DFT results

TiO2:Y (rutile, 2 Y_Ti + 1 V_O in 12 f.u.), most favorable arrangement found, P1 symmetry, no external stress by r2SCAN+rVV10 (remark: not checked against measurements; the rutile cell can't hold a distortion that may lower it) -> ⟨Y–X⟩ bond length 2.232 Å, shortest Y–X bond (X = any bonded atom) 2.187 Å, effective coordination number (ECN) of yttrium 6, largest deviation of Y from its ideal lattice site 0.29 Å, ⟨Ti–X⟩ bond length 1.916 Å, shortest Ti–X bond (X = any bonded atom) 1.739 Å
perovskite SrHfO3 with 1 Y_Hf and 1 Nb_Hf substitutions in 8 formula units, lowest-energy arrangement identified, zero stress, space group P-1 by r2SCAN+rVV10 (remark: not checked against measurements) -> ⟨Y–X⟩ bond length 2.205 Å, shortest Y–X bond (X = any bonded atom) 2.186 Å, effective coordination number (ECN) of yttrium 6, largest deviation of Y from its ideal lattice site 0.00 Å, largest deviation of O from its ideal lattice site 0.54 Å